First-principles data

We ran PBEsol on tetragonal AlCu₂Ir (I4/mmm, tetragonal) and found that its energy of formation is -0.23 eV/atom. We ran WC on SrBaCu2As2 (P-3m1) and found that its energy of formation is -0.84 eV/atom.